{"formula": "MoVS2Se2", "sg": "P3m1", "case": "under 2 GPa", "xc": "HSE12s", "maximum atom-resolved spin moment [Bohr magnetons]": 1.187}
{"formula": "TlCu3O2", "sg": "P2", "case": "under 5 GPa", "xc": "PET-MAD-S 1.6 (machine-learned potential)", "remark": "doubtful: it relaxed to a cell whose proportions differ from the given one's by over 8%", "min. optical phonon freq. at Γ (imag. as negative) [1/cm]": 18.83}
{"formula": "SrMgCo2Si2", "sg": "P-3m1", "xc": "LDA", "heat of formation [eV/atom]": -0.49}
{"formula": "TaRu5Si4", "sg": "P4/mmm", "xc": "WC", "heat of formation [eV/atom]": -0.62}
{"formula": "CsRbNa2S2", "sg": "P4mm", "xc": "TASK", "calculated bandgap energy [eV]": 5.09}
{"formula": "Sr2CaBN3", "sg": "P4/mmm", "xc": "r2SCAN", "a [Å]": 3.716, "cell length c [Å]": 8.378, "crystal density [g/cm³]": 3.849, "mean nearest-neighbour (NN) spacing [Å]": 1.976}
{"formula": "Ti4C3Si", "sg": "Pmm2", "xc": "HSE06", "remark": "without LO-TO splitting", "top zone-centre optical mode [1/cm]": 630}
{"formula": "La2ZrN3", "sg": "P-3m1", "xc": "r2SCAN+SOC", "heat of formation [eV/atom]": -1.64}
{"formula": "Sn5Ge2Si3", "sg": "Imm2", "xc": "r2SCAN", "min. optical phonon freq. at Γ (imag. as negative) [1/cm]": 33.84}
{"formula": "NiSn2Pb2", "sg": "Immm", "xc": "HSE06", "atomic volume [A^3/atom]": 25.5}
{"formula": "Al2In2PAsSb2", "sg": "Cm", "case": "-0.5% axial strain in the [100] direction", "xc": "MACE-MPA-0 (machine-learned potential)", "strain-induced change in total energy [meV atom⁻¹]": 0.166, "uniaxial stress (+ tensile, − compressive) [GPa]": -0.377}
{"formula": "magnesium oxide", "sg": "R3m", "xc": "HSE06", "calculated bandgap energy [eV]": 5.23, "experimental value": "MgO (rock-salt, Fm-3m): band gap = 7.8 eV (approximate)"}